DFT results

HSEsol run on TaBaAsO₂ [P4/mmm, #123] finished: calculated Eg = 0.00 eV
TPSS run on Pt₅Te₄ [P2₁/c, #14] finished: near-Fermi-level density of states (DOS, window half-width ≈ 0.4 eV) = 0.371 states/eV per atom